{"formula": "tetragonal ZrGeO₄ (zirconium orthogermanate)", "sg": "P4/mmm", "xc": "DFT-PBE", "remark": "doubtful: it includes the strain energy of another functional's geometry", "E_form [eV/atom]": -2.1}
{"formula": "trigonal AlGa₂P₃", "sg": "P-3m1", "xc": "DFT (LDA)", "E_form [eV/atom]": -0.2}
{"formula": "monoclinic AgCu₄Ir", "sg": "Pm", "xc": "DFT-PBE", "E_form [eV/atom]": 0.1}
{"formula": "monoclinic AsP₃", "sg": "Cm", "xc": "optB88-vdW", "remark": "doubtful: it includes the strain energy of another functional's geometry", "E_form [eV/atom]": 0.0}
{"formula": "monoclinic BiLuSb", "sg": "C2", "xc": "DFT-PBEsol", "E_form [eV/atom]": -0.6}
{"formula": "monoclinic ordered Zr₀.₂₅Ti₀.₇₅Si₂", "sg": "Cm", "xc": "DFT-r2SCAN", "remark": "doubtful: it includes the strain energy of another functional's geometry", "E_form [eV/atom]": -0.6}
{"formula": "monoclinic FeGePdSi", "sg": "P2₁", "xc": "PET-OMat-S (machine-learned potential)", "E_form [eV/atom]": -0.3}
{"formula": "hexagonal Na₂Se (disodium selenide)", "sg": "P6₃/mmc", "xc": "DFT-PBEsol", "E_form [eV/atom]": -0.9, "measured": "Na2Se (Fm-3m): formation enthalpy = -1.186 eV/atom"}
{"formula": "orthorhombic CGeSiSn", "sg": "Pmm2", "xc": "DFT (LDA)", "remark": "doubtful: it includes the strain energy of another functional's geometry", "E_form [eV/atom]": 0.4}
{"formula": "trigonal C₂SiTi", "sg": "P3m1", "xc": "MACE-MPA-0 (machine-learned potential)", "E_form [eV/atom]": -0.1}
{"formula": "Al3PAsSb", "sg": "P3m1", "xc": "PET-MAD-S 1.6 (machine-learned potential)", "E_form [eV/atom]": -0.5}
{"formula": "tetragonal O₆RuSnSr₂", "sg": "P4/mmm", "xc": "DFT-PBEsol", "remark": "doubtful", "E_form [eV/atom]": -2.0}
{"formula": "monoclinic B₃N₈V₃", "sg": "Pm", "xc": "DFT (LDA)", "remark": "doubtful: it includes the strain energy of another functional's geometry", "E_form [eV/atom]": -1.1}
{"formula": "monoclinic O₉Pb₃Ti₂Zr", "sg": "Pm", "xc": "DFT-PBEsol", "E_form [eV/atom]": -2.4}
{"formula": "cassiterite (stannic oxide)", "xc": "SCAN", "E_form [eV/atom]": -1.9, "measured": "formation enthalpy = -580.8 kJ/mol (cassiterite, 298 K)"}
{"formula": "hexagonal N₃Ta₂W", "sg": "P-62m", "xc": "DFT-PBEsol", "E_form [eV/atom]": -1.0}
{"formula": "tetragonal CMg₂Na₂S", "sg": "P4mm", "xc": "SevenNet-l3i5 (machine-learned potential)", "E_form [eV/atom]": -0.3}
{"formula": "orthorhombic Cu₆STe₅", "sg": "Pmm2", "xc": "DFT-r2SCAN", "remark": "doubtful: it includes the strain energy of another functional's geometry", "E_form [eV/atom]": -0.1}
{"formula": "hexagonal Au₂Sn", "sg": "P6₃/mmc", "xc": "DFT-PBEsol", "E_form [eV/atom]": 0.0}
{"formula": "rhombohedral H₂NbO₆Ta", "sg": "R3", "xc": "DFT-PBE", "remark": "doubtful: it includes the strain energy of another functional's geometry", "E_form [eV/atom]": -1.7}
{"formula": "LiGaSe2", "sg": "R3m", "xc": "AM05", "remark": "doubtful: it includes the strain energy of another functional's geometry", "E_form [eV/atom]": -0.8}
{"formula": "trigonal LiGaS₂ (lithium gallium sulfide)", "sg": "P3m1", "xc": "DFT-PBE", "E_form [eV/atom]": -0.9}
{"formula": "monoclinic AsIn₃P₂", "sg": "Cm", "case": "Cm ordered phase, 39% dissimilar pairs", "xc": "PET-OMAD-S (machine-learned potential)", "E_form [eV/atom]": -0.2}
{"formula": "B2 NbRu", "sg": "Pm-3m", "xc": "revTPSS", "E_form [eV/atom]": -0.2}
{"formula": "C15 Bi₂Cs", "xc": "PET-OMat-S (machine-learned potential)", "E_form [eV/atom]": -0.3}
{"formula": "tetragonal Li₁₂MoN₈Te", "sg": "P-4m2", "xc": "DFT-PBEsol", "E_form [eV/atom]": -0.6}
{"formula": "ordered ReS₁.₅Se₀.₅", "case": "two-dimensional (2D) nanosheet", "xc": "DFT-PBEsol", "E_form [eV/atom]": -0.4}
{"formula": "trigonal C₂NbSi", "sg": "P3m1", "case": "P3m1 ordered phase, 12% dissimilar pairs", "xc": "DFT-PBEsol", "E_form [eV/atom]": 0.0}
{"formula": "trigonal AgAuInPd₃", "sg": "P3m1", "xc": "SCAN", "remark": "doubtful: it includes the strain energy of another functional's geometry", "E_form [eV/atom]": -0.3}
{"formula": "rhombohedral CGe₄Pb₃Sn₂", "sg": "R3m", "xc": "DFT-r2SCAN", "remark": "doubtful: it includes the strain energy of another functional's geometry", "E_form [eV/atom]": 0.4}
{"formula": "hexagonal CNa₆Se", "sg": "P-6m2", "xc": "DFT-PBEsol", "E_form [eV/atom]": 0.2}
{"formula": "trigonal Ag₂AlCu", "sg": "P3m1", "xc": "MACE-MPA-0 (machine-learned potential)", "E_form [eV/atom]": 0.0}